Computed values

DFT-r2SCAN gives hexagonal Pt1 Sc3 Si2 Zn3 (P-62m, #189) a lattice constant a of 6.571 Å, a lattice constant c of 4.045 Å, a density of 6.392 g/cm³, a mean distance to the nearest neighbour of 2.602 Å and a shortest distance between two atoms of 2.516 Å.
DFT-PBEsol predicts that a (010) film of TaPd6Cu5 (about 12 Å thick ({110} on the underlying tetragonal axes)) has a lattice constant a of 3.938 Å, a lattice constant b of 6.984 Å, a mean distance to the nearest neighbour of 2.586 Å and a height between the outermost atoms of 9.767 Å.
DFT-r2SCAN gives Sn_In in rhombohedral Ba1 Ca2 In2 Mg2 (R-3m, #166) (1-in-8 replacement) a lattice constant a of 5.127 Å, a lattice constant c of 30.32 Å, a mean distance from the doped site to its 3 nearest neighbours of 2.994 Å and a change in volume per atom of -0.836 %.
DFT-r2SCAN predicts that monoclinic F1 Na1 Ni1 O4 S1 (C2/c, #15) (remark: not the ground state) has a lattice constant a of 6.581 Å, a lattice constant b of 8.524 Å and a lattice constant c of 7.080 Å.
DFT-r2SCAN predicts that Cu3Sn (Pm-3m) has a lattice constant a of 3.830 Å, a density of 9.140 g/cm³, a mean distance to the nearest neighbour of 2.709 Å and a shortest distance between two atoms of 2.709 Å. In the lab, Cu3Sn (orthorhombic Cu3Ti type, Pmmn) shows a density of 8.9 g/cm³.
DFT-r2SCAN predicts that Sr3IrO6 (P21/c) (remark: not the ground state) has a lattice constant a of 5.816 Å, a lattice constant b of 6.056 Å and a lattice constant c of 10.13 Å.
r2SCAN+D3(BJ) predicts that Sb substituting for Se (site 1 of 5) in HfSSe (P1) (1 in 10) has a lattice constant a of 3.671 Å, a lattice constant b of 7.110 Å, a lattice constant c of 14.26 Å, a mean distance from the doped site to its 3 nearest neighbours of 2.908 Å and a change in volume per atom of 0.371 %.
DFT-r2SCAN predicts that Y substituting for Ru in SrRuO3 (I4/mcm) (1 in 8) has a lattice constant a of 5.573 Å, a lattice constant c of 8.060 Å, a mean distance from the doped site to its 6 nearest neighbours of 2.146 Å and a change in volume per atom of 3.163 %.